DFT results

[SevenNet-l3i5 (machine-learned potential)] Co2PtSi2V (P2_1/m, monoclinic): wavenumber of the lowest-lying optical phonon at the Brillouin zone centre (negative if imaginary) = 67.37 cm⁻¹
[DFT-PBE] MgS5Zn4 (R3m, rhombohedral), +3% biaxial strain in the (0001) plane, other dimensions held: wavenumber of the lowest-lying optical phonon at the Brillouin zone centre (negative if imaginary) = 45.39 cm⁻¹, mean high-frequency relative permittivity = 5.566, zero-frequency electronic refractive index (directional average) = 2.359
[DFT-PBE] wurtzite GaN (P63mc): wavenumber of the lowest-lying optical phonon at the Brillouin zone centre (negative if imaginary) = 136.2 cm⁻¹
[PET-OMat-S (machine-learned potential)] Al3Ni2Rh (P4/mmm, tetragonal): wavenumber of the lowest-lying optical phonon at the Brillouin zone centre (negative if imaginary) = 122.8 cm⁻¹
[PET-OMAD-S (machine-learned potential)] Ga3AlBi4 (R3m): wavenumber of the lowest-lying optical phonon at the Brillouin zone centre (negative if imaginary) = 20.24 cm⁻¹
[DFT (LDA)] AsGaInSb (Pmm2, orthorhombic), on the lattice of InAlAsSb: wavenumber of the lowest-lying optical phonon at the Brillouin zone centre (negative if imaginary) = 47.24 cm⁻¹
[DFT-PBE] wurtzite zinc monoselenide (P6_3mc, hexagonal): wavenumber of the lowest-lying optical phonon at the Brillouin zone centre (negative if imaginary) = 50.89 cm⁻¹
[DFT-r2SCAN] Cd2ZnTe3 (I-4m2): wavenumber of the lowest-lying optical phonon at the Brillouin zone centre (negative if imaginary) = 35.63 cm⁻¹
[MACE-MPA-0 (machine-learned potential)] Mn2Si2Sm (I4/mmm, tetragonal): wavenumber of the lowest-lying optical phonon at the Brillouin zone centre (negative if imaginary) = 142.2 cm⁻¹
[SevenNet-0 (machine-learned potential)] Ru2TaTi (Fm-3m, cubic), at 12 GPa: wavenumber of the lowest-lying optical phonon at the Brillouin zone centre (negative if imaginary) = 98.11 cm⁻¹
[DFT (LDA)] hafnium(IV) sulfide (P4_2/nmc, tetragonal): wavenumber of the lowest-lying optical phonon at the Brillouin zone centre (negative if imaginary) = -64.88 cm⁻¹
[PET-OMat-S (machine-learned potential)] hexagonal lanthanum oxysulphide (P-3m1, trigonal), -1.2% biaxial strain in the (11-20) plane: wavenumber of the lowest-lying optical phonon at the Brillouin zone centre (negative if imaginary) = 100.0 cm⁻¹
[optB88-vdW] As2BGa (P-4m2, tetragonal): wavenumber of the lowest-lying optical phonon at the Brillouin zone centre (negative if imaginary) = 122.6 cm⁻¹
[PET-MAD-S 1.6 (machine-learned potential)] CuLuOsY (F-43m, cubic): wavenumber of the lowest-lying optical phonon at the Brillouin zone centre (negative if imaginary) = 100.8 cm⁻¹
[MACE-MPA-0 (machine-learned potential)] B2NP, two-dimensional structure, +3% biaxial strain in its plane (remark: doubtful: it relaxed to a cell whose proportions differ from the given one's by over 8%): wavenumber of the lowest-lying optical phonon at the Brillouin zone centre (negative if imaginary) = 142.9 cm⁻¹
[DFT-PBEsol] hcp La (P63/mmc), -1.2% uniaxial strain along [11-20]: wavenumber of the lowest-lying optical phonon at the Brillouin zone centre (negative if imaginary) = 24.37 cm⁻¹
[SevenNet-l3i5 (machine-learned potential)] CeB6 (Pm-3m), +0.5% uniaxial strain along [111]: wavenumber of the lowest-lying optical phonon at the Brillouin zone centre (negative if imaginary) = 144.5 cm⁻¹
[DFT-PBEsol] AsI2RbSr2 (P-6m2, hexagonal): wavenumber of the lowest-lying optical phonon at the Brillouin zone centre (negative if imaginary) = 42.23 cm⁻¹
[MACE-MPA-0 (machine-learned potential)] Ag3CuO2 (R-3m, rhombohedral): wavenumber of the lowest-lying optical phonon at the Brillouin zone centre (negative if imaginary) = 23.61 cm⁻¹
[DFT-PBEsol] double perovskite cesium sodium yttrium fluoride: wavenumber of the lowest-lying optical phonon at the Brillouin zone centre (negative if imaginary) = 65.24 cm⁻¹, mean high-frequency relative permittivity = 2.339, zero-frequency electronic refractive index (directional average) = 1.529, birefringence Δn (ne − no) = 0.000
[PET-OMAD-S (machine-learned potential)] CGePbSn (P3m1, trigonal): wavenumber of the lowest-lying optical phonon at the Brillouin zone centre (negative if imaginary) = 36.24 cm⁻¹
[DFT-PBEsol] LuMg2 (Fd-3m, cubic): wavenumber of the lowest-lying optical phonon at the Brillouin zone centre (negative if imaginary) = 70.83 cm⁻¹
[PET-OMat-S+D3(BJ) (machine-learned potential)] BiC2Ta (R3m, rhombohedral): wavenumber of the lowest-lying optical phonon at the Brillouin zone centre (negative if imaginary) = 50.62 cm⁻¹
[DFT-PBEsol] S4SnW (Imma, orthorhombic): wavenumber of the lowest-lying optical phonon at the Brillouin zone centre (negative if imaginary) = -45.72 cm⁻¹
[non-SCC DFTB (tight binding)] β-Si3N4 (P63/m), +2.25% uniaxial strain along [0001]: wavenumber of the lowest-lying optical phonon at the Brillouin zone centre (negative if imaginary) = 132.5 cm⁻¹
[PET-OMat-S (machine-learned potential)] CoHf2NiSi2 (R3m, rhombohedral): wavenumber of the lowest-lying optical phonon at the Brillouin zone centre (negative if imaginary) = 100.1 cm⁻¹
[PET-OMAD-S (machine-learned potential)] Nb3VC2N2 (R3m): wavenumber of the lowest-lying optical phonon at the Brillouin zone centre (negative if imaginary) = 102.4 cm⁻¹
[PET-MAD-S 1.6 (machine-learned potential)] CNNb2 (R-3m, rhombohedral), +0.8% uniaxial strain along [0001]: wavenumber of the lowest-lying optical phonon at the Brillouin zone centre (negative if imaginary) = 155.8 cm⁻¹
[rigid-ion Morse (force field)] GeMg2O6Zr (R3, rhombohedral): wavenumber of the lowest-lying optical phonon at the Brillouin zone centre (negative if imaginary) = 198.4 cm⁻¹
[MACE-MPA-0 (machine-learned potential)] normal spinel magnesium orthostannate: wavenumber of the lowest-lying optical phonon at the Brillouin zone centre (negative if imaginary) = 140.2 cm⁻¹
[revPBE] GeSi2Sn (P-4m2, tetragonal), -1% biaxial strain in the (001) plane: wavenumber of the lowest-lying optical phonon at the Brillouin zone centre (negative if imaginary) = 77.26 cm⁻¹
[MACE-MPA-0 (machine-learned potential)] tetragonal diplatinum silicide (remark: doubtful): wavenumber of the lowest-lying optical phonon at the Brillouin zone centre (negative if imaginary) = 150.8 cm⁻¹